First-principles data

[r2SCAN+rVV10] amorphous SiO2 surface with 4.1 OH groups per nm², loss peak (mostly the symmetric C-H stretch of CH2 bonded to C and N) in the infrared difference spectrum (after less before, reacting groups only, field normal to the surface, 20 cm-1 line width) of the step O-H* + O-Hf(NEtMe)3* → (O)2Hf(NEtMe)2* + HNEtMe (earlier: Hf(NEtMe)4 binds at O-H and loses NEtMe as HNEtMe), 1.5 nm² cell (remark: not checked against measurements; one small patch, and a learned potential made the glass; the product may have lower forms): integrated IR intensity of a single line as high as the loss peak, per cell = 85 km/mol
[ωB97M(2)//PBE0-D3(BJ)] gas-phase reaction SiF(CH3)3 → SiF(CH3)2 + CH3 (remark: not checked against measurements): ΔHr(T = 298 K) = 404.2 kJ mol⁻¹
[dielectric-dependent r2SCAN hybrid on r2SCAN geometries] cubic GaAs in F-43m, Mg_Ga at the Ga core of the 90° Shockley partial dislocation, Burgers vector 1/6⟨112⟩, line along ⟨110⟩, glide plane (111), core structure: glide set, with the double-period reconstruction, one defect per 16.0 Å of line (remark: the same calculation in r2SCAN missed its lab check in Si; includes the potential of a charged line, which depends on the cell): dislocation binding energy with the Fermi level at the middle of the band gap, positive if attractive, defect charge -1 in the bulk and +1 at the dislocation core = 0.24 eV
[RPBE on r2SCAN+rVV10 geometries] single Ru atom on free-standing pristine h-BN monolayer (remark: the same calculation in r2SCAN+rVV10 missed its lab check): maximum binding energy over all sites, relative to the free atom (positive = bound) = 0.34 eV